Simulation summary

According to MACE-MPA-0 (machine-learned potential), K2NiF4-type Ca2GeO4 has an E_f of -2.60 eV/atom.
According to MACE-MPA-0+D3(BJ) (machine-learned potential), Ag3NbO4 (I-42m) has an E_f of -1.14 eV/atom.
At the RPA@r2SCAN level, tetragonal LiTiHf2O6 (I4/m) shows an E_f of -2.77 eV/atom.
According to DFT-PBEsol, monoclinic W2AlInS8 (C2/m) (C2/m-type order, 100% pairs of dissimilar atoms) has an E_f of -0.58 eV/atom.